Simulation summary

Compound & Symmetry & Method & Volume [Å^3/atom] \\
\hline
AgNi3PdSn & R3m & DFT (PBEsol) & 13.9 \\